compound & symmetry & functional & result \\
\hline
CaAu$_{2}$Br$_{8}$ & #97 & r²SCAN+rVV10 & nearest neighbours (Au–Br) 2.46 Å; nearest neighbours (Ca–Br) 3.05 Å \\
Ca$_{5}$Co$_{2}$Nb$_{4}$O$_{18}$ & #7 & r²SCAN+U & nearest neighbours (Nb–O) 1.88 Å; nearest neighbours (Co–O) 1.91 Å; nearest neighbours (Ca–O) 2.33 Å \\